Calculated properties

Crystal	Space group	Case	experiment	Theory	Enthalpy of formation [eV per atom]
Hf2Si3Bi2	P21/c	-	-	r2SCAN+rVV10	-0.4
TaF5	I4/m	ISPIN = 1	TaF5 (C2/m): formation enthalpy -1902 kJ/mol (298 K)	DFT-r2SCAN	-3.4
GaTa3N6	P21/m	-	-	DFT-r2SCAN	-1.1
Zn4In2AsPTe4	Pmm2	-	-	r2SCAN+rVV10	-0.5